Calculated properties

KAg2SbS3 (space group P-1)
functional: PBE0
formation energy: -0.54 eV/atom